DFT results

* tetragonal InRu5Hf4 [P4/mmm]: DFT (r2SCAN) heat of formation -0.74 eV/atom